Computed values

* orthorhombic Hf0.5Zr0.5O2(100)/amorphous Al2O3 stack, Zr atom (bonded to 6 O at 2.12 to 2.29 Å; 2.1 Å from the defect's centre; 1.4 Å into the orthorhombic Hf0.5Zr0.5O2 from the interface) at an O vacancy (charge -1; spin moment 1 μB; at the interface) in a stack: HSE06 ΔSCF (remark: atoms' shifts narrowly missed their lab check; one small model of the interface; the alloy is an ordered stand-in; the mean of any spin-split line) core-level Zr 3d binding-energy shift (relative to the mean line inside the orthorhombic Hf0.5Zr0.5O2 without the defect) -2.40 eV
* interstitial H atom close to the interface of amorphous HfO2 with single-layer WS2, 0.4 Å into the monolayer WS2 from interface 1, bonded to 1 O at charge +1, bonded to 1 Hf at charge -1, Fermi level at the VBM of monolayer WS2, against H2 molecules: HISS (remark: one site in one model; its depth differs with its charge; not checked against measurements) formation energy (charge -1) 2.61 eV